Computed values

| formula | case | functional | remark | core-electron binding energy shift ΔCEBE of Ga 2p from the Ga mean in the defect-free film [eV] |
|---|---|---|---|---|
| amorphous indium gallium oxide with an atomic In:Ga ratio of 1:2 | Ga atom (with a share of the trapped electrons; neighbours O at 1.84 and 2.07 Å; nearest metal In at 2.75 Å; 0.8 Å from the defect) at an O vacancy with one H 2.7 Å away (charge -1; as H on metal; the missing O was bonded to 1 In and 2 Ga; the metals nearest to the vacant site are Ga at 0.8 Å, In at 2.3 Å, Ga at 2.8 Å, Ga at 3.2 Å and Ga at 3.5 Å) | LAK ΔSCF on r²SCAN geometries | not checked against measurements; a learned potential made the glass; metals trap two of the electrons, and in HSE06 such forms are almost never as stable as charge +1; without the cell's charged background, about 0.2 eV higher per unit of positive charge | -0.27 |
| amorphous Ga2O3 | Ga atom (neighbours O at 1.85, 1.86, 1.92 and 1.96 Å; nearest metal Ga at 3.03 Å; 3.26 Å from the defect) at interstitial H (charge +1; as a hydroxyl; nearest metals Ga at 2.4 Å, Ga at 2.5 Å, Ga at 2.8 Å, Ga at 3.0 Å and Ga at 3.1 Å) | HSE06 ΔSCF on r²SCAN geometries | not checked against measurements; a learned potential made the glass; includes a lasting rearrangement of the glass; without the cell's charged background, about 0.2 eV higher per unit of positive charge | 0.36 |
| amorphous indium gallium oxide with an atomic In:Ga ratio of 1:5 | Ga atom (neighbours O at 1.84, 1.93, 1.96 and 1.98 Å; H at 1.71 Å; nearest metal Ga at 2.66 Å; 1.71 Å from the defect) at interstitial H (charge -1; as H on metal; nearest metals Ga at 1.7 Å, Ga at 1.8 Å, Ga at 2.7 Å, Ga at 3.2 Å and Ga at 3.2 Å) | r²SCAN ΔSCF | not checked against measurements; a learned potential made the glass; usually not the lowest form at this charge; without the cell's charged background, about 0.2 eV higher per unit of positive charge | -0.32 |
| amorphous gallium zinc oxide with an atomic Ga:Zn ratio of 5:1 | Ga atom (neighbours O at 1.83, 1.84 and 1.93 Å; H at 1.55 Å; nearest metal Zn at 2.97 Å; 1.55 Å from the defect) at an O vacancy holding one H (charge -1; as H on metal; the missing O was bonded to 3 Ga; nearest metals Ga at 1.6 Å, Ga at 2.1 Å, Ga at 2.2 Å, Zn at 3.2 Å and Ga at 3.6 Å) | r²SCAN ΔSCF | not checked against measurements; a learned potential made the glass; metals trap two of the electrons; without the cell's charged background, about 0.2 eV higher per unit of positive charge | -0.46 |